formula & system & method & clamped-ion piezoelectric constant e33 [C/m²] & internal-strain part of the piezoelectric constant e33 [C/m²] & clamped-ion elastic constant C33 [GPa] \\
\hline
wurtzite AlN with Zn on 16.7% of the cation sites and Zr on 16.7% of the cation sites & (0001) film at -2% biaxial strain, one quasi-random Al32Zn8Zr8N48 cell, single domain & r2SCAN+rVV10 & -0.74 & 2.33 & 441 \\